DFT (r2SCAN) gives a free-standing 0.42 nm diameter [111] nanowire of AlPt (space group P2₁3, #198) (periodic Al₄Pt₄ cell of 8 atoms, current parallel to the wire, at 300 K) (remark: not checked against measurements; partly reconstructed from the ideal cut) a ballistic electrical conductance for a chemical potential shift of -0.2 eV of 0.232 G₀, a ballistic electrical conductance for a chemical potential shift of -0.1 eV of 0.0063 G₀, a ballistic electrical conductance for a chemical potential shift of +0.1 eV of 0.0013 G₀ and a ballistic electrical conductance for a chemical potential shift of +0.2 eV of 0.0575 G₀.

HSE06 on r²SCAN geometries gives an O atom (bonded to 3 In and 1 Ga at 1.93 to 2.29 Å) in amorphous multicomponent oxide with In, Ga and Zn cations in a mole ratio of 2:2:1 (pristine structure from quench run 1) (remark: such values missed their lab check; a learned potential made the glass) a ¹⁷O quadrupolar coupling constant C_Q of 3.10 MHz.